First-principles data

NaLiNb2O6 [R3] / DFT-HSE06 (remark: doubtful: it includes the strain energy of another functional's geometry) / energy of mixing from NaNbO3 and LiNbO3 in the R-3 structure: 9.808 meV/atom